formula, space group, system, functional, remark, result, measured
"dissociative electron ionisation of an isolated TiF₃(NH₂) molecule into TiF₂(NH₂)⁺, atomic fluorine and 2 outgoing electrons", -, -, PBE0-D3(BJ)//ωB97X-D3(BJ), not checked against measurements, thermochemical threshold Eth(0 K) 13.76 eV, -
BaRh₂Si₂, "P2₁/c, #14", "crystal structure from r²SCAN, cell edges b, c, a in order of increasing length", r2SCAN meta-GGA, -, "ρ×λ figure of merit (constant mean free path, from the isotropic average of the conductivity tensor) 35.1 ×10⁻¹⁶ Ω m²", -
hydroxylated (0001) surface of α-Al₂O₃ with a bridging OH density of 15.3 nm⁻², -, "Ge atom (bonded to 4 F, and to O of the surface) of intact adsorbed GeF4, adsorbed at a surface density of 0.73 × 10¹⁴ per cm²", r²SCAN ΔSCF on r²SCAN+rVV10 geometries, not checked against measurements; a 3p hole stands in for the 3d one, initial-state part of BE(Ge 3d5/2) − BE(3d5/2 of Ge bonded to 4 F in GeF₄ gas) -2.15 eV, -
amorphous oxide of In and Ga in the atomic ratio 3:1, -, "Ga atom (bonded to 4 O; 3.40 Å from the defect) at an O vacancy holding one H (charge -1; as H on metal; the missing O was bonded to 3 In and 1 Ga; nearest metals Ga at 1.6 Å, In at 2.3 Å, In at 2.6 Å, In at 3.0 Å and In at 3.6 Å)", LAK on r²SCAN geometries, "such values missed their lab check; a learned potential made the glass; it may ionize in a larger cell; metals trap two of the electrons, and in HSE06 such forms are almost never as stable as charge +1", gallium-71 quadrupolar coupling C_Q 11.1 MHz, -
MeOH adsorbed on α-cristobalite SiO2(101) with 4.9 F per nm², -, "molecular adsorption, coverage 0.61 nm⁻²", HSE06-D3//r²SCAN+rVV10, not checked against measurements, "E_slab+ads − E_slab − E_ads,free -0.37 eV", -
Pt2Si, I4/mmm, -, r2SCAN meta-GGA, -, cell length a 3.9438 Å; lattice parameter c 5.9592 Å, "a = 3.93, c = 5.91 Å (tetragonal)"
Al(iPr-amd)Cl2 adsorbed on Al-terminated θ-CuAl2(001), -, "iPr-amd: N,N'-diisopropylacetamidinate", detailed balance with unit sticking on optB88-vdW//rev-vdW-DF2, the same calculation in rev-vdW-DF2 missed its lab check on binding energies, lg(k_des/s⁻¹) at T = 200 °C 7.5; lg(k_des/s⁻¹) at T = 300 °C 10.0; lg(k_des/s⁻¹) at T = 400 °C 11.7, -
dipolar dissociation (DD) channel e⁻ + ZrH₃ → H⁻ + [ZrH₂]⁺ + e⁻ (gas phase), -, -, B2GP-PLYP-D3(BJ)//ωB97X-D3(BJ), not checked against measurements, thermochemical threshold Eth(0 K) 9.50 eV, -
Al₃Sc, "Pm-3m, #221", Ge on the Sc site (Ge_Sc), PBEsol on r²SCAN geometries, not checked against measurements, dissolution energy of Ge with elemental bulk Ge and Sc as reference states 3.09 eV, -
bare (110)-oriented molybdenum surface, -, "O atom (in MoO2; bonded to Mo, and to 2 Mo of the surface) of the adsorbed product of the step MoO2Cl* → MoO2* + Cl* (earlier: MoO2Cl2 dissociates at its bond to Cl), adsorbed at a surface density of 0.89 × 10¹⁴ per cm²", PBEsol ΔSCF on r²SCAN+rVV10 geometries, "its lab check passed, but had no case like this; the product may have lower forms", "EB(O 1s) (EF = 0, calibrated to one experimental line) 530.51 eV", -
a free-standing (011) film of 8 cation layers cut from polar orthorhombic (Pca21) HfO2, -, "polar axis c, at -3% biaxial strain, bare", r²SCAN+rVV10, not checked against measurements; it may have no barrier to the lower form; only metastable; the k-mesh can miss a band edge, "electron affinity E_vac − EC (bulk EC, surface with positive bound polarization charge) 1.65 eV; bulk-based EA of the negatively polarized surface 3.18 eV", -
low-density a-InGaZnO₄ (4.75 g/cm³) with interstitial O, -, "charge -2, as an oxide ion, with O bonded to Zn at 2.04 Å, In at 2.13 Å, In at 2.22 Å, In at 2.23 Å", r2SCAN meta-GGA, a learned potential made the glass, "highest defect-mode frequency in the harmonic, fixed-host approximation 471 cm-1; Bader partial charge on that oxygen -1.30 e", -